Calculated properties

According to DFT-PBEsol, Al4Ga4P5As3 (space group Cm) has a calculated lowest direct bandgap of 1.261 eV.
According to DFT-PBEsol, rock-salt VN (space group Fm-3m) has a density of states within about 0.2 eV of the Fermi energy of 0.800 states/eV per atom and an average Fermi velocity of 4.526 10⁵ m/s.
According to rev-vdW-DF2, 2H-molybdenum(IV) telluride (space group #194) (+1.5% biaxial strain in the (0001) plane, other dimensions held) has a mean nearest-neighbor separation of 2.743 Å, a shortest bond length from Mo to its first coordination sphere of 2.743 Å and a longest center-to-vertex distance in the Mo coordination polyhedron of 2.743 Å.
According to DFT-PBEsol, B-tantalum(V) oxide (space group #15) has a harmonic average of the effective mass of holes over crystal directions of 3.866 m0.